{"compound": "amorphous Ga-Zn oxide (Ga:Zn = 2:1)", "system": "O vacancy holding one H (charge 0; as H on metal; the missing O was bonded to 2 Ga and 1 Zn; nearest metals Zn at 1.7 Å, Ga at 1.8 Å, Ga at 2.2 Å, Zn at 3.8 Å and Zn at 3.8 Å)", "method": "HSE", "remark": "not checked against measurements; a learned potential made the glass; the structure isn't a minimum in HSE06; it may ionize in a larger cell", "energy relative to the mean of the two neighbouring charge states (positive if this form is never stable) [eV]": 0.62}
{"compound": "ZrC", "space_group": "Fm-3m", "system": "Co migration by the vacancy mechanism, on C's site, paired with a vacancy of C", "method": "PBEsol on r²SCAN geometries", "remark": "the same calculation in r2SCAN missed its lab check", "activation energy of diffusion at a fixed vacancy concentration [eV]": 1.53}
{"compound": "Pd_Si in NiSi(010) (Ni/Si-terminated, site depth 3.3 Å)", "system": "b < a < c setting", "method": "BEEF-vdW on rescaled rev-vdW-DF2 geometries", "remark": "the same calculation in rev-vdW-DF2 missed its lab check on pure metals", "substitution energy (Pd taken from solid Pd, Si returned to solid Si) [eV]": 0.84, "segregation energy (from the like site 5.0 Å deep, negative if this site is favored) [eV]": -0.54}
{"compound": "amorphous In-Zn-O with In:Zn = 1:3", "system": "Zn atom (bonded to 4 O and 1 H; to 5 O without the defect; 2.13 Å from the defect) at an O vacancy holding two H (charge 0; as two H on metals; the missing O was bonded to 1 In and 3 Zn; nearest metals In at 2.0 Å, Zn at 2.1 Å, Zn at 2.1 Å, Zn at 2.3 Å and In at 3.3 Å)", "method": "r²SCAN", "remark": "not checked against measurements; a learned potential made the glass; with the core hole its sign may differ", "initial-state Zn 1s binding-energy shift (relative to its element's mean in the defect-free film) [eV]": 0.06, "initial-state Zn 1s binding-energy shift (relative to the same atom without the defect) [eV]": 0.42}
{"compound": "ferroelectric Pca2_1 ZrO2(001) film sandwiched between Ru(0001) electrodes under short-circuit conditions", "system": "monodomain layer 8 cation planes thick, abrupt junctions, hcp Ru strained to be commensurate with it, P taken as the difference from cubic fluorite", "method": "r²SCAN+rVV10", "remark": "this method missed its lab check; the electrode is strained by up to 5.5%; includes any change in the interface's bonding", "change in the electron barrier on polarization switching (pointing away from the electrode minus toward it) [eV]": -0.47, "effective screening length [Å]": -0.034}
{"compound": "interstitial H in the near-interface region of the HfO2/GaN(0001) system", "system": "1.1 Å into the amorphous HfO2 from interface 1, the Ga face, (0001), of GaN against HfO2, bonded to 1 O at charge +1, bonded to 1 Ga + 1 Hf at charge -1", "method": "HSE", "remark": "one site in one model; one charge is only metastable; the H stays a proton, with its electrons on the stack's own atoms; this method missed its lab check", "transition level above valence band of GaN (+1/0) [eV]": 5.36, "transition level below conduction band of GaN (+1/0) [eV]": -2.15, "transition level above valence band of amorphous HfO2 (+1/0) [eV]": 6.36, "transition level below conduction band of amorphous HfO2 (+1/0) [eV]": -0.80}
{"compound": "amorphous In-Zn-O with In:Zn = 1:2", "system": "O atom (neighbours Zn at 1.94 Å (which has 4 O), Zn at 1.97 Å (3 O), Zn at 2.07 Å (4 O), Zn at 2.17 Å (5 O); 2.73 Å from the defect) at an O vacancy (charge +2; the missing O was bonded to 1 In and 3 Zn; nearest metals Zn at 2.0 Å, Zn at 2.2 Å, In at 2.4 Å, Zn at 2.7 Å and Zn at 3.3 Å), spectrum broadened by 1 eV, photon energies calibrated using the experimental ZnO peak", "method": "r²SCAN with a full core hole", "remark": "such values missed their lab check; a learned potential made the glass; includes a lasting rearrangement of the glass", "onset of the O K-edge absorption (where the cross-section reaches 0.25 Mb) [eV]": 531.28, "centroid of the O K-edge absorption (over 528 to 548 eV) [eV]": 538.33, "peak energy of the O K-edge absorption (1st of 3 peaks) [eV]": 533.1, "peak energy of the O K-edge absorption (2nd of 3 peaks) [eV]": 537.5, "peak energy of the O K-edge absorption (3rd of 3 peaks) [eV]": 540.9}
{"compound": "O vacancy near the GeO2/Ge(001) interface (model 2)", "system": "1.5 Å into the Ge from interface 1, total charge +1, reaction: Ge-H-Ge → Ge-Ge + H on a nearby anion", "method": "HSE", "remark": "one path at one site in one model; the products have a lower arrangement; not checked against measurements", "reverse barrier [eV]": 1.54, "reaction energy (final less initial state) [eV]": -0.69}
{"compound": "surface step NiCl2* + H* → NiCl* + HCl* on the Si-terminated NiSi2(111) surface carrying 7.8 preadsorbed H per nm²", "system": "A = 1.15 nm²", "method": "optB88-vdW//rev-vdW-DF2", "remark": "the same calculation in rev-vdW-DF2 missed its lab check on clean surfaces' barriers; the layer rearranges into a higher form than its reference, and a lower one may exist; it may split as it lands", "activation barrier from the separately adsorbed reactants [eV]": 1.16}
{"compound": "OH-terminated α-cristobalite SiO2(101), 4.9 single SiOH/nm²", "system": "reaction O-V(NMe2)3* → O-VH(NMe2)2* + MeN=CH2 (β-hydride elimination; following O-H* + V(NMe2)4 → O-V(NMe2)3* + HNMe2; the grafted V is bonded to one O of the surface), surface supercell of 1.63 nm²", "method": "RPBE//r²SCAN+rVV10", "remark": "not checked against measurements; the reference surface isn't in its lowest form", "activation barrier (from the start of the path) [eV]": 2.44, "reverse barrier (from the adsorbed products) [eV]": 0.69, "overall barrier (largest rise from any state to a later one, desorption included) [eV]": 2.44}
{"compound": "the aqueous oxidation of the Si-P bond of SiH2(OH)-PH2 (a cluster model of phosphorus-doped silicon) by H2O2", "system": "3 further explicit waters, etchant at 1 mol/L, a second alternative to the lowest path found, multistep oxidation", "method": "LC-ωPBE-D3(BJ)/SMD//B3LYP-D4", "remark": "this method missed its lab check", "Gibbs energy barrier at 25 °C (largest rise from the reactants or any minimum reached first) [kJ/mol]": 145.9}
{"compound": "gaseous SnF2(NH2)2", "system": "name: diamidodifluorotin", "method": "binary-encounter-Bethe (BEB) theory on G0W0 levels//ωB97X-D3(BJ)", "remark": "not checked against measurements", "total electron-impact ionization cross section at 12 eV [Å²]": 0.153, "total electron-impact ionization cross section at 15 eV [Å²]": 0.796, "total electron-impact ionization cross section at 20 eV [Å²]": 2.87, "total electron-impact ionization cross section at 30 eV [Å²]": 6.26, "total electron-impact ionization cross section at 50 eV [Å²]": 9.51, "total electron-impact ionization cross section at 70 eV [Å²]": 10.6}
{"compound": "amorphous Ga2O3", "system": "O atom (bonded to 3 Ga; 2.77 Å from the defect) (the lower in coupling of 2 such) at interstitial H (charge -1; as H on metal; nearest metals Ga at 1.6 Å, Ga at 2.5 Å, Ga at 3.0 Å, Ga at 3.2 Å and Ga at 3.3 Å)", "method": "HSE06 on r²SCAN geometries", "remark": "such values missed their lab check; a learned potential made the glass; usually not the lowest form at this charge; includes a lasting rearrangement of the glass", "quadrupole coupling C_Q of ¹⁷O [MHz]": 6.57}
{"compound": "zirconium disilicide", "space_group": "Cmcm", "system": "W-on-Zr substitution (WZr)", "method": "r²SCAN", "remark": "not checked against measurements", "solution energy (against bulk W and bulk Zr) [eV]": 2.96}
{"compound": "clean Mo(110)", "system": "C atom (bonded to 3 H and Si) of intact adsorbed SiMeCl3, at a coverage of 0.89/nm²", "method": "r²SCAN ΔSCF on r²SCAN+rVV10 geometries", "remark": "not checked against measurements; at best metastable, as a reacted form is lower", "core-level C 1s binding-energy shift (relative to C bonded to 3 H and Si in gaseous SiMeCl3, after adding the adsorbate-free surface's work function) [eV]": -1.23, "initial-state part of the C 1s shift (relative to C bonded to 3 H and Si in gaseous SiMeCl3, after adding the adsorbate-free surface's work function) [eV]": 0.94, "final-state (screening) part of the C 1s shift (relative to C bonded to 3 H and Si in gaseous SiMeCl3, after adding the adsorbate-free surface's work function) [eV]": -2.17}
{"compound": "gas-phase dissociation NbF5(NMe3)⁺ (in loosely held pieces) → NbF4(NMe3) + F⁺", "method": "ωB97M-V//ωB97X-D3(BJ)", "remark": "not checked against measurements", "dissociation energy at 0 K [eV]": 13.98}
{"compound": "cubic gallium arsenide", "system": "S interstitial (S_i), at the energy minimum of the migration path", "method": "GGA-PBEsol", "remark": "the same calculation in r2SCAN missed its lab check", "relaxation volume (charge 0) [Å³]": 22.0}
{"compound": "reaction of Si(NH2)2(OH)-NH2 (Si3N4 cluster model) with two HF in water to break the Si–N bond", "system": "associative reaction path, 1 M etchant as a preformed complex, 3 added explicit waters", "method": "ωB97M-V/SMD//B3LYP-D4", "remark": "this method missed its lab check", "Gibbs energy of the reactant complex relative to the separated reactants (25 °C) [kJ/mol]": -12.6, "Gibbs energy of the first transition state relative to the separated reactants (Si-F forms, 25 °C) [kJ/mol]": -0.6, "Gibbs energy of the first intermediate relative to the separated reactants (adduct, 25 °C) [kJ/mol]": -53.9, "Gibbs energy of the second transition state relative to the separated reactants (H transfer, 25 °C) [kJ/mol]": -47.6, "Gibbs energy of the second intermediate relative to the separated reactants (adduct, 25 °C) [kJ/mol]": -98.5, "Gibbs energy of the third transition state relative to the separated reactants (Si-N breaks, 25 °C) [kJ/mol]": -50.9}
{"compound": "(2×2) phase of fcc-site O on Ir(111) at 1/4 ML coverage", "system": "reacted SiH2(NMe2)2 (split into C4H12N2Si (on Ir and O), H (on O) and H (on Ir)), at a coverage of 0.98/nm²", "method": "r²SCAN on r²SCAN+rVV10 geometries", "remark": "other products may be lower", "work function with the adsorbate [eV]": 4.22}
{"compound": "B substituting for Si at the metastable form of the coincidence interface of Si-terminated NiSi2(111) with O-terminated α-quartz SiO2(0001)", "system": "one impurity atom per 0.88 nm², near-coincidence match of 7:4 surface cells, in-plane rotation 19.1°, misfit accommodated by straining SiO2 2.4% and 2.4%", "method": "r²SCAN", "remark": "not checked against measurements; an idealized interface, with no sites tried inside the SiO2; the partner has distorted; the clean interface may be only metastable", "segregation energy from a substitutional site in bulk NiSi2 (negative if bound) (most stable site) [eV]": -1.05}
{"compound": "AlN(10-10), with one F on each top Al and one H on each top N", "system": "Cl atom (in BCl2; bonded to B; one of 2 alike) of reacted BCl3 (split into BCl2F (with F from the slab, with no bond to the surface) and Cl (on Al)), coverage 1.08 per nm²", "method": "PBEsol ΔSCF on r²SCAN+rVV10 geometries", "remark": "not checked against measurements; other products may be lower", "core-level Cl 2p3/2 binding-energy shift (relative to Cl bonded to B in gaseous BCl3) [eV]": -0.53}
{"compound": "WZ Zn0.67Mg0.33O(0001) between (0001)-oriented rhenium plates with no voltage across them", "system": "monodomain ordered-alloy slab of 8 cation planes, minority cations forming zigzag chains, hcp Re strained to be commensurate with the slab", "method": "r²SCAN+rVV10", "remark": "not checked against measurements; an interface reacted; a band edge is near the Fermi level in r2SCAN+rVV10, so carriers may spill into the film", "out-of-plane electric field in the film (negative if it opposes the polarization) [MV/cm]": 4.9}
{"compound": "hafnium carbide", "space_group": "Fm-3m", "system": "γ-line for a rigid shift of 1/2[1-10] on the (111) plane", "method": "RPBE on r²SCAN geometries", "remark": "not checked against measurements", "unstable stacking fault energy (relaxed only along the normal) [mJ/m²]": 3321}
{"compound": "H-terminated Ge(001)-(2×1)", "system": "reaction AsH3(g) + H* → AsH2* + H2(g) (exchange with a surface group; the two bonds swap partners) at a surface Sn atom next to Ge, surface supercell of 2.56 nm²", "method": "transition-state theory on RPBE//r²SCAN+rVV10", "remark": "not checked against measurements", "log10 of the rate of crossing the barrier in s⁻¹ (from the gas at 1 Torr, per free site, 300 °C)": -10.1, "log10 of the rate of crossing the barrier in s⁻¹ (from the gas at 1 Torr, per free site, 400 °C)": -8.2, "log10 of the rate of crossing the barrier in s⁻¹ (from the gas at 1 Torr, per free site, 500 °C)": -6.7}